{"formula": "SiMe3Cl adsorbed on Ge(100)-(2×1), with one Cl on each dimer atom", "case": "molecularly adsorbed at 0.78 per nm²", "xc": "r2SCAN+rVV10", "surface deformation energy [eV]": 0.00, "deformation energy of the adsorbate [eV]": 0.00, "interaction energy between the distorted adsorbate and distorted surface [eV]": -0.30, "dispersion component of the adsorption energy from the nonlocal correlation functional [eV]": -0.21}
{"formula": "BCl3 on the clean rutile SnO2(110) surface", "case": "molecularly adsorbed at 0.78 per nm²", "xc": "r2SCAN+rVV10", "remark": "at best metastable, as a reacted form is lower in r2SCAN+rVV10", "surface deformation energy [eV]": 1.05, "deformation energy of the adsorbate [eV]": 2.08, "interaction energy between the distorted adsorbate and distorted surface [eV]": -4.23, "dispersion component of the adsorption energy from the nonlocal correlation functional [eV]": -0.48, "ΔZPE of adsorption [eV]": 0.04, "highest harmonic ν̃ of the adsorbate [cm-1]": 890}
{"formula": "BuSH adsorbed on α-cristobalite SiO2(101) with 2.4 OSiMe3 and 2.4 OH per nm²", "case": "molecularly adsorbed at 0.61 per nm²", "xc": "r2SCAN+rVV10", "remark": "distant slab atoms move, so it may depend on the cell's size; one of several forms of this termination", "surface deformation energy [eV]": 0.19, "deformation energy of the adsorbate [eV]": 0.01, "interaction energy between the distorted adsorbate and distorted surface [eV]": -0.79, "dispersion component of the adsorption energy from the nonlocal correlation functional [eV]": -0.45}
{"formula": "atomic Br adsorbed on hydroxylated monoclinic HfO2(-111), with 2.3 terminal OH and 2.3 bridging OH per nm²", "case": "θ = 0.76 nm⁻²", "xc": "r2SCAN+rVV10", "surface deformation energy [eV]": 0.25, "interaction energy between the distorted adsorbate and distorted surface [eV]": -1.33, "dispersion component of the adsorption energy from the nonlocal correlation functional [eV]": -0.20, "ΔZPE of adsorption [eV]": 0.02, "highest harmonic ν̃ of the adsorbate [cm-1]": 127}
{"formula": "benzotriazole adsorbed on amorphous Si3N4 with 4.3 NH2 and 4.3 NH per nm²", "case": "molecularly adsorbed at 0.86 per nm²", "xc": "r2SCAN+rVV10", "remark": "one small patch, and a learned potential made the glass; the surface is metastable, as it has a lower form", "surface deformation energy [eV]": 0.14, "deformation energy of the adsorbate [eV]": 0.07, "interaction energy between the distorted adsorbate and distorted surface [eV]": -1.27, "dispersion component of the adsorption energy from the nonlocal correlation functional [eV]": -0.41}
{"formula": "dimethylaluminium chloride adsorbed on Si(100)-(2×1) terminated by one Br on each dimer atom", "case": "molecularly adsorbed at 0.85 per nm²", "xc": "r2SCAN+rVV10", "remark": "at best metastable, as a reacted form is lower in r2SCAN+rVV10", "surface deformation energy [eV]": 0.02, "deformation energy of the adsorbate [eV]": 0.03, "interaction energy between the distorted adsorbate and distorted surface [eV]": -0.50, "dispersion component of the adsorption energy from the nonlocal correlation functional [eV]": -0.26}
{"formula": "Hf(OEt)4 adsorbed on bare Cu(111)", "case": "molecularly adsorbed at 0.67 per nm²", "xc": "r2SCAN+rVV10", "surface deformation energy [eV]": 0.13, "deformation energy of the adsorbate [eV]": 1.38, "interaction energy between the distorted adsorbate and distorted surface [eV]": -3.34, "dispersion component of the adsorption energy from the nonlocal correlation functional [eV]": -1.07}
{"formula": "H2S adsorbed on bare θ-TaN(0001), ending in Ta", "case": "coverage 1.12 per nm², intact", "xc": "r2SCAN+rVV10", "remark": "the surface is metastable, as it has a lower form; at best metastable, as a reacted form is lower in r2SCAN+rVV10", "surface deformation energy [eV]": 0.06, "deformation energy of the adsorbate [eV]": 0.02, "interaction energy between the distorted adsorbate and distorted surface [eV]": -1.90, "dispersion component of the adsorption energy from the nonlocal correlation functional [eV]": -0.24, "ΔZPE of adsorption [eV]": 0.11, "highest harmonic ν̃ of the adsorbate [cm-1]": 2422}
{"formula": "adsorbed TiBr4 on a bare monoclinic ZrO2 (-111) surface", "case": "molecularly adsorbed at 0.75 per nm²", "xc": "r2SCAN+rVV10", "surface deformation energy [eV]": 1.97, "deformation energy of the adsorbate [eV]": 2.46, "interaction energy between the distorted adsorbate and distorted surface [eV]": -7.56, "dispersion component of the adsorption energy from the nonlocal correlation functional [eV]": -0.66, "ΔZPE of adsorption [eV]": 0.02, "highest harmonic ν̃ of the adsorbate [cm-1]": 805}
{"formula": "HfCl4 adsorbed on the clean MgO(100) surface", "case": "molecularly adsorbed at 0.71 per nm²", "xc": "r2SCAN+rVV10", "remark": "a bond of the surface opens", "surface deformation energy [eV]": 1.44, "deformation energy of the adsorbate [eV]": 2.54, "interaction energy between the distorted adsorbate and distorted surface [eV]": -6.44, "dispersion component of the adsorption energy from the nonlocal correlation functional [eV]": -0.48, "ΔZPE of adsorption [eV]": 0.03, "highest harmonic ν̃ of the adsorbate [cm-1]": 349}
{"formula": "MeOH adsorbed on fluorinated bixbyite In2O3(111), with 3.4 bridging F per nm²", "case": "molecularly adsorbed at 0.56 per nm²", "xc": "r2SCAN+rVV10", "surface deformation energy [eV]": 0.18, "deformation energy of the adsorbate [eV]": 0.05, "interaction energy between the distorted adsorbate and distorted surface [eV]": -1.56, "dispersion component of the adsorption energy from the nonlocal correlation functional [eV]": -0.19, "ΔZPE of adsorption [eV]": 0.07, "highest harmonic ν̃ of the adsorbate [cm-1]": 3183}
{"formula": "HfCl4(ads) on a-Al2O3, OH site density 7.2 /nm²", "case": "molecularly adsorbed at 0.90 per nm²", "xc": "r2SCAN+rVV10", "remark": "one small patch, and a learned potential made the glass; the surface is metastable, as it has a lower form; a bond of the surface opens", "surface deformation energy [eV]": 1.91, "deformation energy of the adsorbate [eV]": 2.86, "interaction energy between the distorted adsorbate and distorted surface [eV]": -7.40, "dispersion component of the adsorption energy from the nonlocal correlation functional [eV]": -0.57, "ΔZPE of adsorption [eV]": 0.03, "highest harmonic ν̃ of the adsorbate [cm-1]": 346}